DFT results

Compound	Space group	System	Functional	Remark	net magnetic moment μ [μB per atom]	expt.
CoRh<sub>6</sub>Pt	#123	-	r²SCAN	-	0.00	-
MnCu4S5	I-4	+1% biaxial strain in the (001) plane	r²SCAN	doubtful: the smearing may have much effect on the result	0.11	-
Ba<sub>2</sub>CuSi<sub>2</sub>O<sub>7</sub>	#113	at 6 GPa	HSE	-	0.08	-
Ta<sub>2</sub>RuCo	#123	-	DFT-LDA	-	0.00	-
NbW2Mo3Co7	R3m	-2.4% biaxial strain in the (0001) plane	GGA-PBEsol	-	0.05	-
MnCoF6	R-3	-	vdW-DF2	not the ground state	0.75	-
MnFeSe<sub>2</sub>	#115	+3% uniaxial strain along [001]	DFT-LDA	-	0.81	-
Fe<sub>3</sub>Co<sub>2</sub>Pt<sub>6</sub>Ni	#38	at 4.5 GPa	GGA-PBEsol	-	1.26	-
TiV<sub>3</sub>Te<sub>8</sub>	#166	spins 120° order	DFT-LDA	-	0.00	-
perovskite TlMnF<sub>3</sub>	-	-2% uniaxial strain along [001]	AM05	-	0.00	-
CrMnAs<sub>2</sub>	#31	+1% biaxial strain in the (100) plane, other dimensions held	GGA-PBEsol	-	0.76	-
MnCd<sub>7</sub>SeTe<sub>7</sub>	#25	-	mBJ	-	0.31	-
Zr<sub>2</sub>TiVS<sub>8</sub>	#164	at 4 GPa	DFT-LDA	-	0.09	-
Ba<sub>2</sub>MnZnO<sub>2</sub>SeS	#156	spins alternating (0001) planes	GGA-PBEsol	-	0.00	-
Co<sub>8</sub>Cu	#139	-	HSE	doubtful: it relaxed to a cell whose proportions differ from the given one's by over 8%	1.82	-
RuRh<sub>4</sub>Ni<sub>5</sub>	#156	+2.25% biaxial strain in the (0001) plane	DFT-LDA	doubtful	0.32	-
CrPSiO	#26	spins 90° spiral	AM05	-	0.00	-
CoCu	#221	-	HSEsol	-	1.05	-
Pb<sub>2</sub>FeNbO<sub>6</sub>	#225	+2.4% uniaxial strain along [110]	GGA-PBEsol	not the ground state	0.48	-
Y<sub>3</sub>Fe<sub>5</sub>O<sub>12</sub> garnet	-	-	r²SCAN	-	1.25	saturation moment per atom = 0.251 μB (garnet)
Mn<sub>2</sub>Zr<sub>2</sub>CSi<sub>2</sub>	#139	-	DFT-LDA	-	0.21	-
Ni<sub>3</sub>Pt<sub>4</sub>Cu	#123	at 5 GPa	GGA-PBEsol	-	0.40	-
U<sub>2</sub>Pt<sub>2</sub>Sn	#127	-	GGA-PBEsol	-	0.73	-
Eu<sub>2</sub>Zn<sub>7</sub>Al	#115	+2% uniaxial strain along [110], other dimensions held	r²SCAN	-	1.41	-